First-principles data

r²SCAN+rVV10 run on T-phase (P4mm) PbTiO3 (001) layer between two grounded Pt (001) contacts, 9 cation planes thick, ending in TiO2, fcc Pt strained to fit the film, abrupt single-domain model, at the interface that the polarization points away from (remark: not checked against measurements) finished: areal density of contacts from the film's O to the electrode's Pt = 13.3 per nm², shortest length of contacts from the film's O to the electrode's Pt = 2.08 Å, mean length of contacts from the film's O to the electrode's Pt = 2.08 Å, areal density of contacts from the film's Ti to the electrode's Pt = 26.6 per nm², shortest length of contacts from the film's Ti to the electrode's Pt = 3.01 Å, mean length of contacts from the film's Ti to the electrode's Pt = 3.01 Å
r²SCAN+rVV10 run on a shorted capacitor of tetragonal (P4mm) BaTiO3 (001) between Pt(001) electrodes, 9 cation planes thick, ending in TiO2, fcc Pt strained to fit the film, abrupt single-domain model, polarity named as it started, at the interface that the polarization points away from (remark: not checked against measurements; the film lost most of its polarization as it relaxed) finished: areal density of contacts from the film's O to the electrode's Pt = 12.7 per nm², shortest length of contacts from the film's O to the electrode's Pt = 2.12 Å, mean length of contacts from the film's O to the electrode's Pt = 2.12 Å, areal density of contacts from the film's Ti to the electrode's Pt = 25.4 per nm², shortest length of contacts from the film's Ti to the electrode's Pt = 2.87 Å, mean length of contacts from the film's Ti to the electrode's Pt = 2.87 Å